## tin germanide (SnGe3) (P3m1, no. 156)
PW91 results
remark: doubtful: it includes the strain energy of another functional's geometry
formation energy: 0.06 eV/atom

## Si6Ge3CSn2 (Cm, no. 8)
rev-vdW-DF2 results
formation energy: 0.29 eV/atom

## SiC2 (silicon dicarbide) (P-3m1, no. 164)
PET-OMat-S (machine-learned potential) results
formation energy: 0.35 eV/atom

## Mg5Zn2O7 (C2/m)
MACE-MPA-0 (machine-learned potential) results
formation energy: -2.44 eV/atom

## magnesium zinc oxide (MgZn3O4) (Cm, no. 8)
r²SCAN results
formation energy: -1.98 eV/atom

## vacancy-ordered double perovskite Rb2TiCl6 (Fm-3m)
GGA-PBEsol results
formation energy: -1.90 eV/atom
experiment: formation enthalpy -1767 kJ/mol

## skippenite (Bi2Se2Te) (R-3m, no. 166)
DFT-LDA results
remark: doubtful: it includes the strain energy of another functional's geometry
formation energy: -0.28 eV/atom
experiment: formation enthalpy -128 kJ/mol

## lanthanum scandium tantalum oxide (LaScTa2O8) (C2, no. 5)
DFT-LDA results
formation energy: -3.49 eV/atom